Compound & Space group & Method & σ_abs/V for a small spherical nanoparticle in water at λ = 400–700 nm [μm²/μm³] & σ_abs/V for a small spherical nanoparticle in water at λ = 700–1350 nm [μm²/μm³] \\
\hline
Sr2Mg3Ag2 & C2/m & DFT-r2SCAN & 27 & 4.8 \\
YPd4ZnAl2 & R-3m & DFT-r2SCAN & 32 & 3.1 \\
Y2NiAu & Amm2 & DFT-r2SCAN & 23 & 6.1 \\
TiPt5Si & P4/mmm & DFT-r2SCAN & 6.8 & 2.2 \\